DFT results

| Formula | Method | Remark | Electron barrier [eV] | Hole barrier [eV] |
|---|---|---|---|---|
| GaN (10-10) with a VNi2 overlayer | r2SCAN with HSE06 band edges | this method failed its lab check | 0.74 | 2.41 |
| In2AsP (110) with a HfSi overlayer | r2SCAN with HSE06 band edges | this method failed a lab check: a barrier's change between two contacts on one III–V crystal; this method failed a lab check: a barrier's change between two nitrides or other such compounds on Si or Ge | 0.33 | 0.42 |